SrCaZr2O6 (#65); MACE-MPA-0 (machine-learned potential) (remark: without LO-TO splitting); highest optical phonon frequency at Γ: 730 cm⁻¹
Fe3CoNi8 (P2/m), +1.5% biaxial strain in the (010) plane; MACE-MPA-0 (machine-learned potential); energy difference ΔE with respect to the unstrained lattice: 3.999 meV atom⁻¹; ⟨σ_∥⟩ (tension positive): 3.689 GPa
YGdV2O6 (P4/mmm), on the lattice of LaGdV2O6; vdW-DF-cx+U (remark: doubtful); magnetization M: 0.95 μB/atom
LuBiAl2O6 (#123); HSE06@PBE; calculated E_g: 4.01 eV
HgSiN2 (#156), +2.4% biaxial strain in the (11-20) plane; DFT-PBE; unit-cell edge length a: 3.176 Å; cell parameter along the c axis: 6.102 Å; mass density: 8.174 g cm⁻³; mean NN distance: 1.868 Å; minimum first-shell coordination distance d_min of Si: 1.652 Å; maximum first-shell bond length around silicon: 1.652 Å
AlSc4N5 (#166), -1% biaxial strain in the (0001) plane; DFT (r2SCAN); unit-cell edge length a: 3.094 Å; cell parameter along the c axis: 38.29 Å; mass density: 4.345 g cm⁻³; mean NN distance: 2.185 Å; minimum first-shell coordination distance d_min of Al: 2.112 Å; maximum first-shell bond length around aluminum: 2.112 Å
IrAl6 (#139); LDA (VWN); D(E) averaged from about 0.2 eV below to about 0.2 eV above E_F: 0.344 states/eV per atom
RbLaF4 (#166), -0.8% biaxial strain in the (0001) plane; DFT (LDA); calculated minimum direct energy gap: 6.585 eV
CdZnF4 (#65), at 6 GPa; PET-MAD-S 1.6+D3(BJ) (machine-learned potential); wavenumber of the lowest-lying optical phonon at the Brillouin zone centre (negative if imaginary): -81.18 cm⁻¹
TiTaWVC2 (#6), +1.5% uniaxial strain along [100]; DFT (r2SCAN); volume per atom: 12.6 Å³ per atom
HfSi3O8 (#12); GW (G0W0 from PBE); calculated E_g: 5.57 eV
V3MoO6 (#146); AM05; magnetization M: 0.31 μB/atom